{"compound": "ZrSeS", "space_group": "No. 31", "method": "HSE06", "calculated 1L band gap [eV]": 1.48}
{"compound": "Hf₂Y₂O₅Se₂", "space_group": "No. 139", "system": "antisite oxygen on the selenium sublattice, in the growth limit that most favours this defect", "method": "r2SCAN with HSE06 band edges", "formation energy for EF in the middle of the band gap [eV]": 1.71}